Computed values

With DD-RSH-CAM, we obtain for lithium incorporated on the lead sublattice in B1 lead sulphide a Li–S nearest-neighbour bond length for charge -1 of 2.56 Å and a magnitude of the Li displacement from its lattice site for defect charge -1 of 0.50 Å.